{"formula": "Sr3As2O", "sg": "Pbam, orthorhombic", "xc": "r2SCAN+rVV10", "Bader volume averaged over Sr sites [Å^3]": 19.1, "Bader volume averaged over As sites [Å^3]": 35.5, "Bader volume averaged over O sites [Å^3]": 17.9}
{"formula": "ScZr5Ni6", "sg": "Immm, orthorhombic", "xc": "r²SCAN", "Bader volume averaged over Sc sites [Å^3]": 10.5, "Bader volume averaged over Zr sites [Å^3]": 14.7, "Bader volume averaged over Ni sites [Å^3]": 18.3}
{"formula": "La3Ni2", "sg": "R-3c, rhombohedral", "xc": "r²SCAN", "Bader volume averaged over La sites [Å^3]": 28.7, "Bader volume averaged over Ni sites [Å^3]": 24.1}
{"formula": "C2H10F10N2Np2", "sg": "C2/c, monoclinic", "xc": "r2SCAN+rVV10", "Bader volume averaged over N sites [Å^3]": 12.6, "Bader volume averaged over H sites [Å^3]": 3.4, "Bader volume averaged over Np sites [Å^3]": 14.6, "Bader volume averaged over C sites [Å^3]": 7.7, "Bader volume averaged over F sites [Å^3]": 13.4}
{"formula": "CrV2O6", "sg": "Pc, monoclinic", "xc": "r2SCAN+U", "Bader volume averaged over Cr sites [Å^3]": 7.4, "Bader volume averaged over V sites [Å^3]": 6.7, "Bader volume averaged over O sites [Å^3]": 11.4}
{"formula": "BaHfBi2", "sg": "R-3m, rhombohedral", "xc": "r2SCAN+rVV10", "Bader volume averaged over Ba sites [Å^3]": 29.5, "Bader volume averaged over Hf sites [Å^3]": 18.1, "Bader volume averaged over Bi sites [Å^3]": 43.5}
{"formula": "ordered CuSe0.5S0.5", "sg": "I-42d, tetragonal", "xc": "r²SCAN", "Bader volume averaged over Cu sites [Å^3]": 13.3, "Bader volume averaged over Se sites [Å^3]": 25.6, "Bader volume averaged over S sites [Å^3]": 22.4}
{"formula": "Co6GeSi", "sg": "P4/mmm", "xc": "r²SCAN", "Bader volume averaged over Co sites [Å^3]": 10.6, "Bader volume averaged over Ge sites [Å^3]": 12.7, "Bader volume averaged over Si sites [Å^3]": 11.5}